Computed values

formula  space group  system  theory  nearest-neighbor distance of Cd at the dislocation core, charge state 0 [Å]  q_Löwdin(Cd) at the dislocation core, defect charge q = 0 [e]  distance of the lowest-energy site from the dislocation core centre, charge state 0 [Å]  excess Voronoi volume, in the undecorated dislocation core, of the lowest-energy site for defect charge 0 [%]
GaN  P63mc  Cd on Ga's site at the threading screw (c-type) dislocation, Burgers vector [0001], line along [0001], lowest core structure found, one defect per 10.4 Å of line  r²SCAN  2.20  1.55  2.6  2.4